DFT results

Within r²SCAN, monoclinic CsKO2 (C2/c, No. 15) is found to have a low-frequency dielectric constant of 8.
rhombohedral NaZnTeH (R-3m, No. 166) was studied in GGA-PBEsol, where its low-frequency dielectric constant equals 12.
triclinic CsSiS3 (P-1, No. 2) ([100] axis strained uniaxially by +0.75%) was studied in r²SCAN, where its low-frequency dielectric constant equals 8.
Within r²SCAN, monoclinic MgCdTe2 (Cm, No. 8) is found to have a low-frequency dielectric constant of 9.
Within r²SCAN, rhombohedral Sb2ScAlO6 (R3m, No. 160) (+0.75% shear, axes [1-100] and [0001]) is found to have a low-frequency dielectric constant of 13.
Within GGA-PBEsol, hexagonal Ba3BPO3 (P63/mmc, No. 194) is found to have a low-frequency dielectric constant of 16.
rhombohedral Ca4As2HBr (R-3m, No. 166) was studied in r²SCAN, where its low-frequency dielectric constant equals 31.
Within GGA-PBEsol, rhombohedral BeCdZn2S4 (R3m, No. 160) (+3% (0001) biaxial strain, out-of-plane dimension fixed) is found to have a low-frequency dielectric constant of 10.
rhombohedral RaSrBr4 (R-3m, No. 166) (+3% equibiaxial strain in (0001)) was studied in r²SCAN, where its low-frequency dielectric constant equals 10.
Within GGA-PBEsol, triclinic Zn5S3TeSe (P1, No. 1) is found to have a low-frequency dielectric constant of 10.
Within r²SCAN, hexagonal YTlSe2 (P63/mmc, No. 194) (-1% equibiaxial strain in (0001)) is found to have a low-frequency dielectric constant of 21.
rhombohedral RbTlO (R3m, No. 160) was studied in GGA-PBEsol, where its low-frequency dielectric constant equals 12.